PBE0@PBE gives monoclinic Al3Ga2P3As2 (space group Cm) a calculated band-gap energy of 2.74 eV.
rev-vdW-DF2 predicts that trigonal CrSSe (space group P3m1) (+1% biaxial strain in the (0001) plane) has a calculated band-gap energy of 0.00 eV.
r2SCAN predicts that tetragonal GdCoAgB2 (gadolinium cobalt silver boride) (space group I-4m2) has a calculated band-gap energy of 0.00 eV.
HSE06@PBE predicts that orthorhombic Al2InPAs2 (space group Imm2) (+2.4% biaxial strain in the (010) plane) has a calculated band-gap energy of 1.63 eV.
HSE06 predicts that a sheet of ScNbN2Br2 has a calculated band-gap energy of 1.64 eV.
revTPSS gives rhombohedral SnTiBiLiO6 (space group R3) a calculated band-gap energy of 2.32 eV.
AM05 gives cubic perovskite PaBaO3 a calculated band-gap energy of 0.00 eV.
PBEsol gives cubic Pb3NSb (space group Pm-3m) a calculated band-gap energy of 0.00 eV.